Simulation summary

| Formula | System | Method | Remark | Result |
|---|---|---|---|---|
| amorphous oxide of In and Ga in the atomic ratio 3:1 | O atom (neighbours Ga at 1.91 Å (which has 4 O), Ga at 2.06 Å (5 O), In at 2.24 Å (6 O), In at 2.30 Å (5 O); 2.44 Å from the defect) at an O vacancy (charge 0; the missing O was bonded to 2 In and 1 Ga; nearest metals In at 1.9 Å, In at 2.1 Å, Ga at 2.1 Å, In at 3.4 Å and In at 3.5 Å) | LAK with a full core hole on r²SCAN geometries | such values missed their lab check; a learned potential made the glass; it may ionize in a larger cell | E_onset(with defect) − E_onset(without defect) for the same atom's O K-edge absorption -0.46 eV; O K-edge NEXAFS centroid shift referenced to the same atom without the defect -0.17 eV |
| amorphous-phase In2O3 | hydroxyl's O at interstitial H (charge +1) | r²SCAN with a full core hole | such values missed their lab check; a learned potential made the glass; some sites aren't minima in HSE06; some sites include a lasting rearrangement of the glass | mean change in the oxygen K-edge X-ray absorption onset energy of the same atom on introducing the defect (29 sites) 2.10 eV; minimum signed shift among 29 sites of the O K-edge NEXAFS onset from that of the same atom in the defect-free cell 1.42 eV; defect-induced shift of the O K-edge XAS onset for the same atom (highest of 29 sites) 2.60 eV; SD (1σ) of the shift in O K-edge XANES onset energy over 29 sites 0.29 eV; O K-edge XANES onset-energy shift relative to the defect-free host at the same atom, averaged over the 6 sites coordinated by 2 In 1.94 eV; O K-edge XANES onset-energy shift relative to the defect-free host at the same atom, averaged over the 22 sites coordinated by 3 In 2.14 eV |
| amorphous oxide of In and Zn in the atomic ratio 1:5 | O atom (neighbours Zn at 1.94 Å (which has 4 O), Zn at 1.95 Å (4 O), Zn at 2.02 Å (4 O), In at 2.23 Å (6 O); 3.99 Å from the defect) at an O vacancy (charge 0; the missing O was bonded to 2 In and 2 Zn; nearest metals In at 1.2 Å, Zn at 2.0 Å, In at 2.5 Å, Zn at 2.7 Å and Zn at 3.6 Å) | r²SCAN with half a core hole | such values missed their lab check; a learned potential made the glass | E_onset(with defect) − E_onset(without defect) for the same atom's O K-edge absorption -0.12 eV; O K-edge NEXAFS centroid shift referenced to the same atom without the defect 0.26 eV |
| amorphous In-Ga-Zn-O (In:Ga:Zn = 1:1:4) | O atom (of a hydroxyl; neighbours Ga at 1.92 Å (which has 5 O), Zn at 2.00 Å (4 O), In at 2.35 Å (6 O); H at 1.008 Å; 1.01 Å from the defect) at interstitial H (charge +1; as a hydroxyl; nearest metals Zn at 2.4 Å, Ga at 2.4 Å, Zn at 2.6 Å, In at 2.7 Å and Ga at 2.8 Å) | LAK with a full core hole on r²SCAN geometries | such values missed their lab check; a learned potential made the glass; includes a lasting rearrangement of the glass | E_onset(with defect) − E_onset(without defect) for the same atom's O K-edge absorption 2.02 eV; O K-edge NEXAFS centroid shift referenced to the same atom without the defect 0.94 eV |